{"compound": "near-interface oxygen vacancy in a-Y2O3/a-SiO2", "system": "layer: amorphous Y2O3, distance from interface 1: 2.7 Å, bonded atoms: 4 Y", "method": "TASK", "remark": "one site in one model; a metastable level in HSE06; a nearby site is lower; a lower state of another sort isn't counted; the same calculation in HSE06 missed its lab check", "(+1/0) charge transition level above the a-Y2O3 VBM [eV]": 3.30}